amorphous Ru54W36C10, melt-quenched by PBEsol (remark: a learned potential made the glass) → shortest distance from C to the nearest C 2.70 Å, shortest distance from C to the nearest W 2.01 Å, shortest distance from C to the nearest Ru 1.93 Å, shortest distance from W to the nearest W 2.52 Å, shortest distance from W to the nearest Ru 2.39 Å, shortest distance from Ru to the nearest Ru 2.39 Å
near-interfacial V_O defect with one F atom added, a-ZrO<sub>2</sub> on a-Al<sub>2</sub>O<sub>3</sub>, a-Al<sub>2</sub>O<sub>3</sub> side of interface 1, d = 0.1 Å by r2SCAN (remark: one site in one model; includes a wider rearrangement of the stack; a lower structure may be missing; not checked against measurements) → passivation reaction energy (negative if exothermic) exchanging atoms with F2 molecules (Fermi level at mid-gap of amorphous ZrO2) -4.56 eV, passivation reaction energy (negative if exothermic) from HF, releasing 1/2 H2 (Fermi level at mid-gap of amorphous ZrO2) -1.74 eV
zinc-blende GaP in F-43m, Cd on Ga's site next to a vacancy of P, charge 0, atom: P with 3 Ga at 2.33 to 2.36 Å and 1 Cd at 2.65 Å, 2.6 Å from the defect by r²SCAN ΔSCF (remark: such values missed their lab check, which had only other elements; one k-point can split like atoms by about 0.3 eV) → core-level P 2p binding-energy shift (relative to the perfect crystal) -0.51 eV, initial-state part of the P 2p shift (relative to the perfect crystal) -0.42 eV, final-state (screening) part of the P 2p shift (relative to the perfect crystal) -0.09 eV
amorphous In-Ga oxide (In:Ga = 1:2), Ga atom (bonded to 4 O; 2.86 Å from the defect) at an O vacancy (charge +2; the missing O was bonded to 2 In and 1 Ga; nearest metals Ga at 2.1 Å, In at 2.2 Å, In at 2.4 Å, Ga at 2.9 Å and Ga at 3.4 Å) by r2SCAN (remark: not checked against measurements; a learned potential made the glass; without the cell's charged background, about 0.2 eV higher per unit of positive charge; with the core hole its sign may differ) → initial-state Ga 1s binding-energy shift (relative to its element's mean in the defect-free film) -0.10 eV, initial-state Ga 1s binding-energy shift (relative to the same atom without the defect) 0.11 eV
gaseous ZnHI, name: hydridoiodozinc by G0W0@ωB97X-D3(BJ)//ωB97X-D3(BJ) → binding energy of occupied level 1 (counted from the highest, with levels of like energy grouped) 9.9 eV
VP<sub>2</sub> in C2/m, no. 12, r²SCAN geometry, b < c < a setting by r²SCAN + Boltzmann transport with a constant mean free path (remark: this method missed its lab check; a component's sign depends on the scattering that is assumed; the bands' parts of the mean Hall coefficient nearly cancel, so unequal scattering could change even its sign) → ordinary weak-field Hall coefficient at 295 K (negative if electron-like) (averaged over directions) -4.48 ×10⁻¹⁰ m³/C
W(110) with 3.5 Br/nm² on the terrace, etch step *WBr4 + *Br → WBr5(g) (the W is an adatom, and takes Br from the terrace), A = 1.13 nm² per surface cell by rev-vdW-DF2//r²SCAN+rVV10 (remark: not checked against measurements; a higher saddle may lie on the way; a structure isn't fully relaxed; other bonds change too; the saddle may be that of another motion) → activation barrier 1.08 eV, reverse barrier (from the adsorbed products) 0.27 eV
H adsorbed on clean ZrN(100), coverage 14.3 nm⁻², reaction H(g) → H(surface), A = 0.84 nm² per surface cell by rev-vdW-DF2//r²SCAN+rVV10 (remark: not checked against measurements; a rebuilt layer, which a real surface needn't reach) → mean reaction energy (from zero up to this coverage) -2.46 eV
O interstitial near the o-Hf<sub>0.5</sub>Zr<sub>0.5</sub>O<sub>2</sub>(100)/a-SiO<sub>2</sub> interface, 0.2 Å into the orthorhombic Hf0.5Zr0.5O2 from interface 1, bonded to 1 Hf + 2 Zr at charge +1, bonded to 1 Hf + 2 Zr at charge -2 by HISS (remark: one site in one model; the defect moves or rebonds away from this site; the same calculation in HSE06 missed its lab check) → effective correlation energy U (charge 0) 0.96 eV, effective correlation energy U (charge -1) -1.60 eV
Be-doped SiGe (F-43m, 3.7×10²⁰ cm⁻³, 1.56% of Si sites substituted), ordered alloy, periodically repeated neutral dopants, lattice constants fixed at the undoped r2SCAN values, no SOC by TASK on r²SCAN geometries (remark: the same calculation in HSE06 missed its lab check) → optical effective mass (undoped host with as many holes in rigid bands) 0.293 m_e, unscreened plasma energy (undoped host with as many holes in rigid bands) 1.86 eV
Br-terminated Si(100)-(2×1) (one Br per dimer atom), etch step (*Si)2SiBr2 + H2O(g) → (*Si)SiBr2(OH) + *SiH (H2O breaking the Si-Si back bond; once the site has reacted with 1 Br2), 1.18 nm² slab model by r²SCAN+rVV10 (remark: includes the strain of a crowded layer; one ligand starts as a bridge to another atom; other bonds change too) → length of the new Si-O bond in the product 1.63 Å, length of the new Si-H bond in the product 1.48 Å
cleavage of Si<sub>2</sub>H<sub>6</sub>* to 2 SiH<sub>3</sub>* on Ni/Si-terminated NiSi(111) at 8.6 CO nm⁻² precoverage, lateral cell area: 1.16 nm² by RPBE//rev-vdW-DF2 (remark: the saddle has no imaginary mode on a rigid slab; the surface itself rearranges; the layer rearranges into a higher form than its reference, and a lower one may exist; DFT didn't follow the whole path; it binds differently on the clean surface) → energy of the transition state less that on the clean surface, both relative to the gas 2.35 eV
BiSbTe<sub>3</sub> in P2/m, no. 10, Ta replacing Sb (Ta<sub>Sb</sub>), alloy with ordered site occupancies by HSE06 (remark: a further charge may be stable; this method missed its lab check) → highest stable charge 2 e, lowest stable charge 0.00 e
N vacancy close to the Si<sub>3</sub>N<sub>4</sub>/GaN interface for the two polar orientations of GaN, 1.8 Å into amorphous Si<sub>3</sub>N<sub>4</sub> from interface 2 (N face, (000-1), of GaN), site bonded to 3 Si by HSE06 (remark: one site in one model; this method missed its lab check) → effective correlation energy U (charge +2) 0.58 eV, effective correlation energy U (charge +1) 1.43 eV, effective correlation energy U (charge 0) -1.34 eV
zinc-blende GeSi in F-43m, Co on Ge's site, ordered model, neutral, 1 unpaired electron, 1e20 defects/cm³ by HSE06 (partly with r²SCAN force constants) + T-matrix and Boltzmann transport (remark: the same calculation in r2SCAN missed its lab check; leaves out scattering by the defect's spin or reorientation; rough, as its electronic state depends on the k-points; the real, disordered material conducts heat much less well) → mean phonon-defect scattering rate from the force-constant change alone (0.5 THz) 0.29 ns⁻¹, mean phonon-defect scattering rate from the force-constant change alone (1 THz) 8.1 ns⁻¹, mean phonon-defect scattering rate from the force-constant change alone (1.5 THz) 180 ns⁻¹, mean phonon-defect scattering rate from the force-constant change alone (2 THz) 180 ns⁻¹, mean phonon-defect scattering rate from the force-constant change alone (3 THz) 76 ns⁻¹, mean phonon-defect scattering rate from the force-constant change alone (4 THz) 70 ns⁻¹
protonolysis reaction ZrCl<sub>4</sub>(g) + CH<sub>3</sub>SH(g) → Zr(CH<sub>3</sub>S)Cl<sub>3</sub>(g) + HCl(g) by transition-state theory with Eckart tunneling on CCSD(T)//ωB97X-D3(BJ) (remark: the same calculation in ωB97M-V missed its lab check on rates; its basis overbinds saddles with such heavy atoms, so the barrier is probably too low) → log10 of the rate constant in cm³ molecule⁻¹ s⁻¹ (100 °C, high-pressure limit) -22.2, log10 of the rate constant in cm³ molecule⁻¹ s⁻¹ (200 °C, high-pressure limit) -20.3, log10 of the rate constant in cm³ molecule⁻¹ s⁻¹ (300 °C, high-pressure limit) -19.1, log10 of the rate constant in cm³ molecule⁻¹ s⁻¹ (400 °C, high-pressure limit) -18.2
wurtzite InN in P63mc, Ta on In's site, charge +2, no free-carrier scattering, 1e20 defects/cm³, averaged over directions by PBEsol (partly with r²SCAN force constants) + T-matrix and Boltzmann transport (remark: the same calculation in r2SCAN missed its lab check on dopants that give free carriers; from a small supercell, whose images affect the defect strongly; the host's gap nearly or wholly closes in this functional) → lattice thermal conductivity at 300 K (with only the defect's mass change) 79.2 W/(m K)
amorphous indium zinc oxide with an atomic In:Zn ratio of 1:5, O atom (bonded to 2 In and 2 Zn; 3.29 Å from the defect) at an O vacancy (charge 0; the missing O was bonded to 1 In and 3 Zn; nearest metals In at 2.1 Å, Zn at 2.2 Å, Zn at 2.5 Å, Zn at 2.7 Å and Zn at 3.1 Å) by r2SCAN (remark: not checked against measurements; a learned potential made the glass; it may ionize in a larger cell; with the core hole its sign may differ) → initial-state O 1s binding-energy shift (relative to its element's mean in the defect-free film) 0.35 eV, initial-state O 1s binding-energy shift (relative to the same atom without the defect) 0.06 eV
ZnGaInO<sub>4</sub> in P2/m, no. 10, N–Zn defect pair (N<sub>O</sub>–Zn<sub>Ga</sub>), cation-ordered structure, O site coordinated by 2 Ga + 2 Zn, average distance 1.99 Å, total magnetic moment 2 μB for q = +2 and 1 μB for q = +1, metastable configuration for q = +2 by DD-r²SCAN + one-dimensional multiphonon theory with HSE06 coupling (remark: one charge is never the lowest (negative U); other routes probably dominate; such values missed their lab check badly, and real capture can be far faster) → direct multiphonon capture cross-section at 300 K (electron capture at charge +2) 2.2e-16 cm²
reaction RuCp2* → Ru(cyclo[CCHCHCHCH])(Cp)* + H* on Al/Ru-terminated RuAl(110) by harmonic transition-state theory on rev-vdW-DF2 (remark: this method missed its lab check on barriers; an adsorbate's ring lies on the surface, and has nearly left its metal) → log10 of the backward rate constant in s⁻¹ (300 °C, per site at unit coverages) -6.5
β-Si<sub>3</sub>N<sub>4</sub> in P6<sub>3</sub>/m, no. 176, Ti–H defect pair (Ti<sub>Si</sub>–H<sub>i</sub>), spin magnetic moments of 1 and 0 μB in charge states 0 and -1, respectively, metastable in charge state 0 by HISS → mass-weighted displacement ΔQ between the charge states (0/-1) 3.40 amu^½ Å, largest displacement of an atom between the charge states (0/-1) 1.17 Å
non-crystalline Ta<sub>3</sub>N<sub>5</sub>, reaction Ta-N + CH3OH → Ta-OCH3 + H-N of one molecule with one Ta-N bond, for one 1.98 Å Ta–N bond chosen for its low-energy transition state, attacked Ta coordinated by 5 N, leaving N by 3 Ta, Ta–N–Ta angles 95° and 159° to that bond by PBE0-D3(BJ) on r²SCAN+rVV10 geometries (remark: barely checked against measurements; a learned potential made the glass; other bonds change too; probably about 0.2 eV too low, to judge by coupled cluster on molecules; the search is unsure in glasses with a metal; includes the molecule's move from another atom, where it may react more easily; the attacked bond doesn't fully break) → activation barrier (from the molecule's lowest state beside the bond) 0.59 eV
HCl-loaded (2.0 per nm²) GaN(10-10) with one OH bound to each top Ga and one H bound to each top N, A = 0.99 nm² per surface cell by RPBE//r²SCAN+rVV10 → shift of the vacuum level from the unmodified surface (against the potential deep in the slab) 0.41 eV
near-interfacial O_i defect in an a-HfO<sub>2</sub>/a-In<sub>3</sub>GaZn<sub>2</sub>O<sub>8</sub> stack, 4.3 Å into the amorphous In3GaZn2O8 from interface 2, bonded to 1 In + 2 O at charge +2, bonded to 3 In + 1 Zn at charge -2, Fermi level at the VBM of amorphous In3GaZn2O8, against O2 molecules by HISS (remark: one site in one model; not converged with the cell's size; its depth differs with its charge; not checked against measurements) → formation energy (charge +2) -1.19 eV
amorphous oxide with a metal composition of In:Ga:Zn = 1:4:1, O atom (of a hydroxyl; neighbours Ga at 1.93 Å (which has 5 O), In at 2.30 Å (6 O); H at 0.967 Å; 0.97 Å from the defect) at interstitial H (charge +1; as a hydroxyl; nearest metals Ga at 2.4 Å, In at 2.8 Å, Ga at 2.8 Å, Ga at 3.0 Å and In at 3.1 Å) by HSE06 ΔSCF on r²SCAN geometries (remark: a learned potential made the glass; without the cell's charged background, about 0.2 eV higher per unit of positive charge) → core-level O 1s binding-energy shift (relative to its element's mean in the defect-free film) 1.40 eV
BP (F-43m) with 3.12% of the P atoms replaced by C (1.3×10²¹ cm⁻³), periodically repeated neutral dopants, lattice constants fixed at the undoped r2SCAN values, no SOC by HSE06 on r²SCAN geometries (remark: not checked against measurements) → number of free holes per dopant 1, computed band gap of the undoped host 1.963 eV
rutile MgF2 in P42/mnm, Rh on Mg's site by G0W0@r²SCAN + r²SCAN relaxation energies (remark: less sure for a partly filled d or f shell; the host's gap may be too narrow; not converged with the cell's size; not checked against measurements) → transition level above valence band (+1/0) 6.06 eV
amorphous indium aluminum zinc oxide (In:Al:Zn = 3:1:2 in atomic ratio) with interstitial hydrogen, sample mean by HSE06 (relaxed in HSE06) + transition-state theory with r²SCAN prefactors (remark: a learned potential made the glass; the activation energy is too high, to judge by measurements on In-Ga-Zn oxides) → log10 of the defect's diffusivity in cm²/s (charge +1, at 100 °C) -18.6, log10 of the defect's diffusivity in cm²/s (charge +1, at 200 °C) -15.0, log10 of the defect's diffusivity in cm²/s (charge +1, at 300 °C) -12.6, log10 of the defect's diffusivity in cm²/s (charge +1, at 400 °C) -11.0
non-crystalline TiSi<sub>2</sub>O<sub>6</sub>, one CO molecule, most stable site in a single supercell, center 2.5 Å from the nearest unperturbed host atom, shortest guest–host distance d(C–Ti) = 2.41 Å by PBE0-D3(BJ) on r²SCAN+rVV10 geometries (remark: not checked against measurements; a learned potential made the glass; bonds of the glass change; counted from a lower form of the glass) → solution energy (from the free gas, negative if bound) -0.34 eV
non-crystalline La<sub>2</sub>Si<sub>2</sub>O<sub>7</sub>, reaction Si-O + H2S → Si-SH + H-O of one molecule with one Si-O bond, for cleavage of an individual 1.61 Å Si–O bond chosen for a low-lying transition state, target Si bearing 4 O, departing O shared by 1 Si and 2 La at 99° and 109° to that bond by PBE0-D3(BJ) on r²SCAN+rVV10 geometries (remark: a learned potential made the glass; the attacked bond doesn't fully break) → computed gap of the cell at Γ (at the transition state) 6.32 eV, computed gap of the cell at Γ (in the product) 5.99 eV
H-terminated GaP(001)-(2×2), neutral Te atom on P's site, one hydrogen bonded to each dimer, in-plane cell area 1.18 nm² by rev-vdW-DF2//r²SCAN+rVV10 (remark: r2SCAN+rVV10 missed its lab check; the dopant has lost some of that site's bonds) → segregation energy from the ninth atomic layer to the top atomic layer (a threefold site next to one anion) (negative if favourable) -1.58 eV
aqueous cleavage of the Si-O bond of Si(CH3)(OH)2-OSiH3 (a cluster model of a low-k organosilicate) by water (helped by acetic acid), 3 additional explicit water molecules, 1 M etchant, associative mechanism by PBE0-D3(BJ)/SMD//B3LYP-D4 (remark: this method missed its lab check; the change with temperature is unreliable) → log10 of the Eyring rate per bond in s⁻¹ (80 °C, 1 mol/L of etchant) -1.8